According to HSE06 on r²SCAN geometries, a Ga atom (bonded to 5 O at 1.84 to 2.08 Å) in a-InGaZnO4 (low density, 5.24 g/cc) (quenched, defect-free, sample ID 4) (remark: such values missed their lab check; a learned potential made the glass) has a quadrupole coupling C_Q of ⁷¹Ga of 11.5 MHz.